Crystal; Space group; Method; Permittivity at 633 nm (ε1); Permittivity at 633 nm (ε2)
La2Pd3AlSn4; P-4m2; r2SCAN; 1.8; 20
Ta2ZnGa2Al3; P-4m2; r2SCAN; 15; 18